Simulation summary

We ran PBEsol on the (11-20) Pd2NiAu surface (space group R-3m, rhombohedral) (9.6 Å film) and found that its γ_surf is 1.76 J/m².

We ran PET-MAD-S 1.6 (machine-learned potential) on Si substituting for Al (14-fold site) in ScTiCu4Al2 (space group P4/mmm) (1 in 8) and found that its substitution energy is 0.43 eV.

We ran HSEsol on the (001) surface of SrIrSi (space group P213) (12.9 Å film) and found that its calculated energy band gap is 0.00 eV.

When Mn(Ti) (site 4 of 4) in Ti4Ru2NiAl9 (space group P4mm, tetragonal) (1 in 8) is calculated with HSE06, the highest spin magnetic moment among all atomic sites is 4.045 μ_B.

When the (101) PdTl2 surface (space group I4/mcm, tetragonal) (8.7 Å film) is calculated with PBEsol, the work function φ is 4.05 eV.

We ran r2SCAN+D3(BJ)-ATM on Br substituting for S (site 2 of 3) in V5S8 (space group C2/m) (1 in 16) and found that its calculated energy gap between occupied and unoccupied states is 0.000 eV.

When ZrPt5 (space group P2/m, monoclinic) is calculated with PET-OMat-S (machine-learned potential), the volume is 16.3 Å3/atom.

We ran r2SCAN+D3(BJ) on AsSeS (space group P1, triclinic) and found that its unit cell dimension a is 6.569 Å, its unit-cell parameter b is 6.649 Å and its lattice parameter c is 7.597 Å.

When Sb substituting for Se in Hg2SeTe (space group P-4m2) (1 in 8) is calculated with SG4 (remark: doubtful: it includes the strain energy of another functional's geometry), the substitution energy is 1.03 eV.

When YSc2Cu (space group Cmcm, orthorhombic) is calculated with PET-OMAD-S (machine-learned potential) (remark: without LO-TO splitting), the ω_max(Γ) is 240 1/cm.

When the (010) MgSc3Zn surface (space group Cmcm, orthorhombic) (9.5 Å film) is calculated with PET-OMat-S (machine-learned potential), the γ_surf is 1.06 J/m².

We ran PET-OMat-S (machine-learned potential) on neutral Va(Ge) (site 6 of 11) in ordered Sn0.1875Ge0.6875Si0.125 (space group P3m1, trigonal) (48-atom cell, from the pure elements) and found that its formation energy E_f is 1.43 eV.

When an ultrathin sheet of InSiS3 (space group P-31m, trigonal) (1 layer) is calculated with HSE12s, the conduction band minimum below the vacuum level is 4.01 eV.

We ran PBEsol on the (010) surface of NaO (space group Immm) (4.8 Å film) and found that its conduction band minimum below the vacuum level is 1.86 eV.

We ran HISS on a (110) thin film of PdNi4 (about 9 Å thick ({100} on the underlying cubic axes), with Fe for the outermost Pd) (remark: doubtful: the run may have ended in a false, metastable or unconverged electronic or spin state) and found that its DOS near E_F (about ±0.2 eV) is 0.211 states/eV per atom, its near-E_F spin polarization is -0.63 % and its highest spin magnetic moment among all atomic sites is 3.572 μ_B.

We ran r²SCAN on neutral Hf(Ta) in HfTaB4 (space group P6/mmm, hexagonal) (54-atom cell) and found that its DOS near E_F (about ±0.4 eV) is 0.203 states/eV per atom.